With PBE+D3(BJ), we obtain for BiS4V [P2/m] (+0.75% uniaxial strain along [010]) a highest spin moment of any atom of 0.210 Bohr magnetons, a strain energy E_s of 0.293 meV/atom and a longitudinal stress in uniaxial tension (+) or compression (−) of 0.713 GPa.